DFT (LDA) predicts that monolayer NbOI2 in the NbOI2-type structure (+1% equibiaxial strain, relaxation seeded with a polar structure) (remark: not checked against measurements) has a valence-band maximum (VBM) vs. vacuum above the slab of -5.398 eV and an E_CBM − E_vac (top side) of -4.781 eV.
rev-vdW-DF2 with spin-orbit coupling gives AbC/BcA-stacked PtSSe over PtS2 (S, Pt and Se planes from the bottom up) (stacking order: bottom → top, anions: uppercase, in-plane lattices: strained to match) (remark: not checked against measurements) a valence band edge vs. the vacuum level above the top surface (at 0.27 of the way along Γ→K) of -5.313 eV, a contribution of layer 1 from the bottom to the valence band maximum of 35 %, a contribution of layer 2 from the bottom to the valence band maximum of 65 %, a conduction band edge E_c at 0.73 of the Γ–K distance from the zone center, relative to the vacuum level on the upper side of -4.427 eV, a CBM weight on layer 1 from the bottom of 21 % and a CBM weight on layer 2 from the bottom of 79 %.
DFT (LDA) gives a bilayer of α-In2Se3-type Ga2Te3 (fourfold side up) on α-In2Se3-type Ga2Te3 (fourfold side down) in AbBcA BcAaB stacking (atomic planes listed from the bottom, A/B/C for anions and a/b/c for cations) (remark: not checked against measurements; rough, as the gap is nearly or fully closed; a layer's own planes slip at some shifts, so it may keep its form only by symmetry) a valence-band maximum (VBM) vs. vacuum above the slab of -4.406 eV and an E_CBM − E_vac (top side) of -4.520 eV.
rev-vdW-DF2 with spin-orbit coupling predicts that a bilayer of SnSSe (Se-Sn-S from the bottom) on SnS2 in AbC BcA stacking (sites lettered from the bottom, anions in capitals, strained to a common lattice) (remark: not checked against measurements) has a Γ-point valence band edge referenced to the upper vacuum level of -6.246 eV, a contribution of layer 1 from the bottom to the valence band maximum of 0.00 %, a contribution of layer 2 from the bottom to the valence band maximum of 100 %, a CB edge position (M point) vs. top vacuum level of -5.939 eV, a CBM weight on layer 1 from the bottom of 73 % and a CBM weight on layer 2 from the bottom of 27 %.
HSE06 on r2SCAN+rVV10 geometries gives a parallel bilayer of Bi2Te3 in AbCaB AbCaB stacking (sites lettered from the bottom, anions in capitals) (remark: not checked against measurements) a valence band edge vs. the vacuum level above the top surface (at 0.08 of the way along Γ→K) of -5.495 eV, a contribution of layer 1 from the bottom to the valence band maximum of 50 %, a contribution of layer 2 from the bottom to the valence band maximum of 50 %, an E_C(Γ) − E_vac,top of -4.312 eV, a CBM weight on layer 1 from the bottom of 50 % and a CBM weight on layer 2 from the bottom of 50 %.
rev-vdW-DF2 gives a bilayer of WSSe (Se-W-S from the bottom) on WSSe (S-W-Se from the bottom) in AbA BcB stacking (under a vertical pressure of 4 GPa, sites lettered from the bottom, anions in capitals) (remark: not checked against measurements) a valence-band maximum (VBM) vs. vacuum above the slab of -5.750 eV and an E_CBM − E_vac (top side) of -4.496 eV.
rev-vdW-DF2 with spin-orbit coupling gives a GaSe multilayer of 4 layers with stacking sequence AbbA, BccB, CbbC, BccB (atomic planes listed from the bottom, A/B/C for anions and a/b/c for cations) (remark: not checked against measurements) a valence band edge vs. the vacuum level above the top surface (at 0.11 of the way along Γ→K) of -5.427 eV, a contribution of layer 1 from the bottom to the valence band maximum of 15 %, a contribution of layer 2 from the bottom to the valence band maximum of 36 %, a contribution of layer 3 from the bottom to the valence band maximum of 34 %, a contribution of layer 4 from the bottom to the valence band maximum of 15 % and an E_C(Γ) − E_vac,top of -4.403 eV.
rev-vdW-DF2 with spin-orbit coupling predicts that the PtS2/Al2Te3 heterobilayer with polar α-In2Se3-type Al2Te3 ((2×2)/(√3×√3)R30° supercell, polar layer strained to match, polarization pointing toward PtS2 on its tetrahedral side) (remark: not checked against measurements; rough, as the gap is nearly or fully closed) has a valence band maximum relative to the vacuum above, at Γ in the supercell's folded zone of -4.803 eV, a contribution of layer 1 from the bottom to the valence band maximum of 100 %, a contribution of layer 2 from the bottom to the valence band maximum of 0.00 %, a conduction band minimum relative to the vacuum above (at 0.92 of the way from Γ to M in the supercell's folded zone) of -4.797 eV, a CBM weight on layer 1 from the bottom of 3 % and a CBM weight on layer 2 from the bottom of 97 %.